First-principles data

formula, symmetry, theory, ρλ [10⁻¹⁶ Ω m²], ρλ along the best axis [10⁻¹⁶ Ω m²], ρλ along the worst axis [10⁻¹⁶ Ω m²], transport spin polarization (negative if minority spins dominate) [%]
Pa14Ni8Cu42Al, P-6, r²SCAN, 48.2, 40.6, 53.2, 0.0